First-principles data

GGA-PBE gives orthorhombic Pb$_4$S$_2$SeTe in Cmmm, No. 65 (-2% [010] uniaxial strain) an E$_{strain}$ of 4.793 meV atom⁻¹ and a stress along the uniaxial loading direction (positive for tension) of -2.624 GPa.

rev-vdW-DF2 predicts that MoVSe4 in P-6m2 has a maximum local spin moment of 0.833 μB.

GFN1-xTB (tight binding) predicts that orthorhombic MoS$_8$W$_3$ in Imm2, No. 44 (-3% [100] uniaxial strain) has a reciprocal of the direction-averaged inverse hole effective mass of 0.787 m_0, an E$_{strain}$ of 9.617 meV atom⁻¹ and a stress along the uniaxial loading direction (positive for tension) of -6.235 GPa.

HSE06@PBE predicts that rhombohedral MgS$_2$ in R$\bar{3}$m, No. 166 ([0001], [1$\bar{1}$00] shear strain component = +1.5%) has a calculated bandgap energy of 2.08 eV.

PET-OMat-S+D3(BJ) (machine-learned potential) gives tetragonal LaLiO$_7$Sb$_2$ in I$\bar{4}$m2, No. 119 (-4.5% equibiaxial strain in (001)) a volume of 13.4 A^3/atom.

GGA-PBEsol predicts that HfZrGe2O8 in I-4m2 (-4.5% biaxial strain in the (001) plane) has a volume of 11.0 A^3/atom.

DFT-LDA predicts that tetragonal AlBN$_2$ in P$\bar{4}$m2, No. 115 (-1.2% equibiaxial strain in (001)) has a lattice parameter along the a axis of 2.743 Å, a unit cell dimension c of 4.134 Å, a ρ of 3.513 g cm⁻³, a mean nearest-neighbor separation of 1.671 Å, a smallest first-neighbour distance of aluminum of 1.826 Å and a maximum first-shell bond length around aluminum of 1.826 Å.

GGA-PBE predicts that wurtzite HgTe in P63mc (+1.2% biaxial strain in the (11-20) plane) has a lattice parameter along the a axis of 4.731 Å, a unit cell dimension c of 7.810 Å, a ρ of 7.285 g cm⁻³, a mean nearest-neighbor separation of 2.889 Å, a smallest first-neighbour distance of mercury of 2.889 Å and a maximum first-shell bond length around mercury of 2.909 Å. In the lab, unstrained HgTe (zincblende, F-43m) shows a density of 8.12 g/cm³ (calculated from unit cell).

EAM (force field) gives hexagonal Mg$_2$Ni ((10$\bar{1}$0)-plane biaxial strain: +2.4%, cell clamped out of plane) an E$_{strain}$ of 8.139 meV atom⁻¹ and a half-trace of the in-plane stress tensor (compression negative) of 2.636 GPa.

r2SCAN+D3(BJ) gives trigonal AlInN$_2$ in P3m1, No. 156 (+0.5% equibiaxial strain in (0001)) a conduction-band effective mass of 0.17 m_0.

optB88-vdW gives tetragonal AuIn$_2$Sn$_2$ in I4/mmm, No. 139 a volume of 26.4 A^3/atom.

r2SCAN meta-GGA predicts that rhombohedral CdSeTeZn in R3m, No. 160 (remark: without LO-TO splitting) has a highest Γ-point phonon frequency of 204 cm-1.

PET-OMat-S (machine-learned potential) gives monoclinic Ge$_2$PbSi in Pm, No. 6 (P1 site ordering, fraction of unlike pairs = 67%) a volume of 27.2 A^3/atom.

DFT-LDA predicts that trigonal Cd$_2$S$_2$SeZn in P3m1, No. 156 has a volume of 22.9 A^3/atom.

PET-MAD-S 1.6 (machine-learned potential) predicts that cubic CsLiMoS$_4$ in F$\bar{4}$3m, No. 216 has a lowest optical phonon frequency at Γ (imaginary shown as negative) of -60.92 cm-1.

optB88-vdW predicts that hexagonal MoN$_6$Zr$_5$ in P$\bar{6}$m2, No. 187 (remark: doubtful: it includes the strain energy of another functional's geometry) has an enthalpy of formation of -1.66 eV atom⁻¹.